{"compound": "D019 MoCo3", "space_group": "P63/mmc", "method": "TM", "total magnetic moment per atom [μ_B/atom]": 0.30}
{"compound": "Cu7Ir3", "space_group": "Cm, monoclinic", "method": "SevenNet-l3i5 (machine-learned potential)", "enthalpy of formation [eV/atom]": 0.13}
{"compound": "Al2BN2As", "space_group": "P3m1, trigonal", "method": "r²SCAN-L", "calculated bandgap [eV]": 0.00}
{"compound": "BeNa2GeS4", "space_group": "I-4", "method": "HSE06+BSE", "lowest direct exciton binding energy [eV]": 0.766, "lowest bright exciton energy [eV]": 3.796, "photon energy at which the absorption coefficient reaches 10 μm⁻¹ [eV]": 3.659, "reflectivity at 589 nm [%]": 15.97, "index of refraction at 589 nm": 2.331}
{"compound": "ZnN", "space_group": "F-43m, cubic", "system": "using the CoN cell parameters", "method": "DFT-r2SCAN", "near-Fermi-level density of states (DOS, window half-width ≈ 0.2 eV) [states/eV per atom]": 0.594, "average vF [10⁵ m/s]": 5.579}
{"compound": "Al2SSe2", "space_group": "I41md, tetragonal", "system": "at p = 4 GPa", "method": "TM", "volume per atom [Å3/atom]": 23.4}
{"compound": "K3ClBr2", "space_group": "P-3m1", "method": "MACE-MPA-0+D3(BJ) (machine-learned potential)", "volume per atom [Å3/atom]": 33.9}
{"compound": "Y8C2BiPb3", "space_group": "Amm2, orthorhombic", "method": "DFT-HSE06", "near-Fermi-level density of states (DOS, window half-width ≈ 0.4 eV) [states/eV per atom]": 0.390}
{"compound": "Zn2HgMgTe4", "space_group": "Aem2, orthorhombic", "method": "DFT-HSE06", "energy relative to the I-42m ordering [meV per atom]": -1.824}
{"compound": "Sc5Co4Pd", "space_group": "P4/mmm", "system": "-1% biaxial strain in the (001) plane", "method": "DFT-r2SCAN", "near-Fermi-level density of states (DOS, window half-width ≈ 0.2 eV) [states/eV per atom]": 0.417, "average of the two in-plane principal stresses (tension taken as positive) [GPa]": -2.280}
{"compound": "CoTa", "space_group": "P4/mmm, tetragonal", "method": "PBEsol+DMFT", "remark": "not the ground state", "max. long-lived d moment (PM state) [Bohr magnetons]": 0.799, "maximum short-time (τ = 0) d-shell moment [Bohr magnetons]": 1.584, "ratio of the quasiparticle effective mass to the band mass": 2.135}
{"compound": "Ga3AlSe3S", "space_group": "P3m1", "system": "-0.75% biaxial strain in the (0001) plane", "method": "HSE06+D3", "volume per atom [Å3/atom]": 24.0}
{"compound": "ScGaO3", "space_group": "Pmn21", "method": "TPSS", "remark": "doubtful: it includes the strain energy of another functional's geometry", "enthalpy of formation [eV/atom]": -2.53}
{"compound": "BaCuAs", "space_group": "I41md", "method": "DFT-r2SCAN", "density ρ [g/cc]": 6.131, "mean nearest-neighbour (NN) spacing [Å]": 2.782, "lattice parameter a [Å]": 4.464, "unit-cell parameter c [Å]": 14.99, "average nearest-neighbor distance at the 12-coordinate Ba site [Å]": 3.380}
{"compound": "Ta3Co4Ge2Si2", "space_group": "Immm", "method": "MACE-MPA-0 (machine-learned potential)", "remark": "without LO-TO splitting", "ω_max(Γ) [cm-1]": 441}
{"compound": "Sn2CaS3", "space_group": "P-3m1, trigonal", "method": "SevenNet-0 (machine-learned potential)", "volume per atom [Å3/atom]": 24.8}
{"compound": "moganite (silicon(IV) oxide)", "system": "-3% [100] uniaxial strain", "method": "HSE06+BSE", "lowest direct exciton binding energy [eV]": 1.067, "real part of the complex refractive index at 589 nm with excitonic effects": 1.612, "experiment": "unstrained SiO2 (amorphous): refractive index = 1.46 (glass); unstrained SiO2 (α-quartz, P3121): exciton binding energy = 0.6 eV (single crystal, approximate, absorption edge minus first exciton peak)"}
{"compound": "GaFe3Mg2", "space_group": "R-3m, rhombohedral", "method": "DFT-PBEsol", "lattice parameter a [Å]": 4.906, "unit-cell parameter c [Å]": 12.09, "density ρ [g/cc]": 5.649, "mean nearest-neighbour (NN) spacing [Å]": 2.591}
{"compound": "MgRaSbH", "space_group": "P3m1, trigonal", "method": "DFT-HSE06", "calculated bandgap [eV]": 2.33}
{"compound": "Mg2SnSiN4", "space_group": "I-4", "method": "DFT-PBEsol", "directionally averaged hole effective mass (harmonic mean) [m0]": 1.066}
{"compound": "ordered Sn0.3Ge0.4Si0.3", "space_group": "Imm2, orthorhombic", "system": "biaxially strained by -0.75% in the (001) plane", "method": "DFT-HSE06", "distance from Si to its farthest first-shell neighbor [Å]": 2.575, "strain perpendicular to the (001) plane [%]": 0.575}
{"compound": "GaAsAl4N2P4", "space_group": "Cm, monoclinic", "method": "DFT-r2SCAN", "volume per atom [Å3/atom]": 17.4}
{"compound": "C8H4N2", "space_group": "P21/c", "method": "r²SCAN+D3(BJ)", "directionally averaged hole effective mass (harmonic mean) [m0]": 1.928}
{"compound": "HfFeAs", "space_group": "P-62m", "system": "on the lattice of NbFeAs", "method": "DFT-r2SCAN", "remark": "doubtful: it relaxed to a cell whose proportions differ from the given one's by over 8%", "near-Fermi-level density of states (DOS, window half-width ≈ 0.2 eV) [states/eV per atom]": 1.060, "G_VRH [GPa]": 71.84, "E_VRH [GPa]": 192.3, "elastic stiffness constant C11 [GPa]": 255.4, "elastic stiffness constant C12 [GPa]": 127.1, "elastic stiffness constant C13 [GPa]": 200.1}
{"compound": "bismuth oxysulphide", "space_group": "Pnnm, orthorhombic", "system": "at p = 3 GPa", "method": "DFT-PBEsol", "volume per atom [Å3/atom]": 16.9}
{"compound": "BaAs2O6", "space_group": "C2/c, monoclinic", "system": "+0.75% [001] uniaxial strain", "method": "DFT-PBEsol", "volume per atom [Å3/atom]": 14.1}
{"compound": "CsClF6", "space_group": "R-3m, rhombohedral", "method": "SevenNet-0 (machine-learned potential)", "frequency of the lowest Γ-point optical mode (negative values denote imaginary frequencies) [cm-1]": 13.75}
{"compound": "Pb2RaP2", "space_group": "P-3m1, trigonal", "method": "DFT-HSE06", "calculated Eg (direct) [eV]": 1.001}
{"compound": "CuPd2Ge", "space_group": "Fm-3m, cubic", "method": "DFT-PBEsol", "enthalpy of formation [eV/atom]": -0.35}
{"compound": "TiMo2Co", "space_group": "Imm2", "system": "spins parallel", "method": "DFT-PBEsol", "lattice parameter a [Å]": 3.114, "lattice parameter b [Å]": 4.330, "unit-cell parameter c [Å]": 8.349, "density ρ [g/cc]": 8.810, "mean nearest-neighbour (NN) spacing [Å]": 2.584}
{"compound": "LuCo2Ga2", "space_group": "I4/mmm", "method": "DFT-r2SCAN", "volume per atom [Å3/atom]": 15.4}
{"compound": "CsAgCdSe2", "space_group": "I-4m2", "method": "BLYP", "bulk elastic modulus [GPa]": 19}